Simulation summary

* trigonal La$_{3}$PTe$_{2}$ in #164: r²SCAN+rVV10 occupied Te 5s band centre relative to E$_{F}$ -12.13 eV, n(Te 5p) per atom summed over filled states 4.4, occupied Te 5p band centre relative to E$_{F}$ -3.88 eV
* monoclinic As$_{3}$In$_{2}$Rb$_{2}$ in #12: r²SCAN+rVV10 occupied As 4s band centre relative to E$_{F}$ -10.96 eV, n(As 4p) per atom summed over filled states 3.9, occupied As 4p band centre relative to E$_{F}$ -2.94 eV
* tetragonal C$_{2}$LaMn$_{2}$ in #139: DFT-r2SCAN occupied C 2p band centre relative to E$_{F}$ -4.00 eV
* La4PtAsTe2 in P2/m: r²SCAN+rVV10 occupied As 4s band centre relative to E$_{F}$ -10.38 eV, n(As 4p) per atom summed over filled states 3.8, occupied As 4p band centre relative to E$_{F}$ -2.38 eV, n(Te 5s) per atom summed over filled states 1.6, occupied Te 5s band centre relative to E$_{F}$ -11.70 eV, n(Te 5p) per atom summed over filled states 4.4
* rhombohedral GePd$_{4}$Se$_{8}$ in #166: DFT-r2SCAN occupied Se 4p band centre relative to E$_{F}$ -3.54 eV
* monoclinic Bi$_{2}$InMg$_{2}$ in #11: r²SCAN+rVV10 occupied Bi 6p band centre relative to E$_{F}$ -2.31 eV
* orthorhombic As$_{4}$La$_{5}$Te in #71: r²SCAN+rVV10 occupied As 4p band centre relative to E$_{F}$ -2.28 eV, n(Te 5s) per atom summed over filled states 1.6, occupied Te 5s band centre relative to E$_{F}$ -11.93 eV, n(Te 5p) per atom summed over filled states 4.4, occupied Te 5p band centre relative to E$_{F}$ -3.69 eV
* orthorhombic Am$_{2}$CuRbS$_{4}$ in #63: DFT-r2SCAN occupied Am 5f band centre relative to E$_{F}$ -0.68 eV, n(S 3p) per atom summed over filled states 4.7, occupied S 3p band centre relative to E$_{F}$ -3.00 eV
* La2Ni4GaAs3 in P-4m2: DFT-r2SCAN occupied As 4p band centre relative to E$_{F}$ -4.05 eV
* orthorhombic AgSe$_{2}$Yb in #19: r²SCAN+rVV10 occupied Se 4p band centre relative to E$_{F}$ -2.39 eV
* KFeUSe3 in Cmcm: r²SCAN+rVV10 occupied U 5f band centre relative to E$_{F}$ -0.98 eV, n(Se 4p) per atom summed over filled states 4.6, occupied Se 4p band centre relative to E$_{F}$ -3.44 eV
* orthorhombic CuSbSe$_{3}$ in #36: r²SCAN+rVV10 occupied Se 4p band centre relative to E$_{F}$ -2.96 eV
* monoclinic As$_{2}$La$_{4}$PSb in #10: r²SCAN+rVV10 occupied Sb 5p band centre relative to E$_{F}$ -1.51 eV, n(As 4s) per atom summed over filled states 1.6, occupied As 4s band centre relative to E$_{F}$ -9.65 eV, n(As 4p) per atom summed over filled states 3.9, occupied As 4p band centre relative to E$_{F}$ -1.66 eV, n(P 3p) per atom summed over filled states 4.0
* rhombohedral BaTe$_{2}$Y in #166: r²SCAN+rVV10 occupied Te 5p band centre relative to E$_{F}$ -3.97 eV
* hexagonal Sb$_{5}$ScU$_{3}$ in #193: r²SCAN+rVV10 occupied Sb 5s band centre relative to E$_{F}$ -9.54 eV, n(Sb 5p) per atom summed over filled states 3.4, occupied Sb 5p band centre relative to E$_{F}$ -2.85 eV
* tetragonal Co$_{8}$La$_{3}$P$_{8}$Y in #123: DFT-r2SCAN occupied Co 3d band centre relative to E$_{F}$ -2.29 eV, n(P 3p) per atom summed over filled states 3.7, occupied P 3p band centre relative to E$_{F}$ -4.62 eV
* monoclinic AgMn$_{2}$Se$_{6}$Tl$_{3}$ in #12: DFT-r2SCAN occupied Mn 3d band centre relative to E$_{F}$ -3.37 eV, n(Se 4p) per atom summed over filled states 4.6, occupied Se 4p band centre relative to E$_{F}$ -2.81 eV
* tetragonal La$_{2}$Ni$_{3}$P$_{4}$Zn in #115: DFT-r2SCAN occupied Zn 3d band centre relative to E$_{F}$ -8.38 eV, n(P 3p) per atom summed over filled states 3.8, occupied P 3p band centre relative to E$_{F}$ -4.38 eV
* monoclinic AsGeS$_{2}$Y$_{4}$ in #10: DFT-r2SCAN occupied As 4s band centre relative to E$_{F}$ -11.25 eV, n(As 4p) per atom summed over filled states 3.9, occupied As 4p band centre relative to E$_{F}$ -3.11 eV, n(S 3p) per atom summed over filled states 4.7, occupied S 3p band centre relative to E$_{F}$ -5.01 eV
* Y6CuSe3S2 in C2/m: DFT-r2SCAN occupied S 3p band centre relative to E$_{F}$ -5.24 eV
* monoclinic BiGe$_{2}$Te$_{3}$Y$_{6}$ in #12: r²SCAN+rVV10 occupied Bi 6s band centre relative to E$_{F}$ -11.30 eV, n(Bi 6p) per atom summed over filled states 3.8, occupied Bi 6p band centre relative to E$_{F}$ -2.66 eV, n(Te 5s) per atom summed over filled states 1.7, occupied Te 5s band centre relative to E$_{F}$ -12.29 eV, n(Te 5p) per atom summed over filled states 4.6
* orthorhombic GaRbTe$_{3}$Yb in #63: r²SCAN+rVV10 occupied Ga 4s band centre relative to E$_{F}$ -7.68 eV, n(Ga 4p) per atom summed over filled states 1.9, n(Te 5s) per atom summed over filled states 1.7, occupied Te 5s band centre relative to E$_{F}$ -11.70 eV, n(Te 5p) per atom summed over filled states 4.5, occupied Te 5p band centre relative to E$_{F}$ -3.06 eV
* monoclinic C$_{2}$S$_{3}$TeY$_{6}$ in #12: DFT-r2SCAN occupied Te 5p band centre relative to E$_{F}$ -4.22 eV, n(S 3p) per atom summed over filled states 4.7, occupied S 3p band centre relative to E$_{F}$ -4.63 eV
* Zr4AuC2As in P-6m2: DFT-r2SCAN occupied As 4s band centre relative to E$_{F}$ -11.03 eV, n(As 4p) per atom summed over filled states 3.8, occupied As 4p band centre relative to E$_{F}$ -3.00 eV
* orthorhombic Ba$_{2}$BiGaSb in #59: r²SCAN+rVV10 occupied Bi 6s band centre relative to E$_{F}$ -10.85 eV, n(Bi 6p) per atom summed over filled states 4.0, occupied Bi 6p band centre relative to E$_{F}$ -2.19 eV, n(Sb 5s) per atom summed over filled states 1.7, occupied Sb 5s band centre relative to E$_{F}$ -9.01 eV, n(Sb 5p) per atom summed over filled states 4.5
* monoclinic IrS$_{4}$Sn in #12: r²SCAN+rVV10 occupied S 3p band centre relative to E$_{F}$ -2.92 eV
* Ca3SnBi4 in Pmn21: r²SCAN+rVV10 occupied Bi 6p band centre relative to E$_{F}$ -2.15 eV
* tetragonal Ag$_{4}$S$_{5}$Sb in #87: DFT-r2SCAN occupied S 3p band centre relative to E$_{F}$ -3.36 eV
* monoclinic CuSbTe$_{3}$ in #11: r²SCAN+rVV10 occupied Te 5s band centre relative to E$_{F}$ -11.46 eV, n(Te 5p) per atom summed over filled states 4.3, occupied Te 5p band centre relative to E$_{F}$ -3.08 eV
* monoclinic GeTaTe$_{6}$ in #12: r²SCAN+rVV10 occupied Te 5s band centre relative to E$_{F}$ -11.67 eV, n(Te 5p) per atom summed over filled states 4.1, occupied Te 5p band centre relative to E$_{F}$ -3.43 eV
* hexagonal C$_{2}$InSY$_{4}$ in #187: DFT-r2SCAN occupied C 2p band centre relative to E$_{F}$ -1.39 eV, n(S 3p) per atom summed over filled states 4.8, occupied S 3p band centre relative to E$_{F}$ -3.76 eV
* hexagonal Sb$_{5}$U$_{3}$V in #193: DFT-r2SCAN occupied Sb 5s band centre relative to E$_{F}$ -9.50 eV, n(Sb 5p) per atom summed over filled states 3.4, occupied Sb 5p band centre relative to E$_{F}$ -2.83 eV